Compound	Case	Method	Remark	Total electron-impact ionization cross section at 8 eV [Å²]	Total electron-impact ionization cross section at 10 eV [Å²]	Total electron-impact ionization cross section at 12 eV [Å²]	Total electron-impact ionization cross section at 15 eV [Å²]	Total electron-impact ionization cross section at 20 eV [Å²]	Total electron-impact ionization cross section at 30 eV [Å²]
gaseous ZrCl2	name: zirconium dichloride	binary-encounter-Bethe (BEB) theory on Hartree-Fock orbitals with an ωB97M-V threshold	not checked against measurements; its ionization threshold is unsure; Hartree-Fock's electronic state may differ from DFT's	0.102	0.480	0.918	2.51	5.35	8.56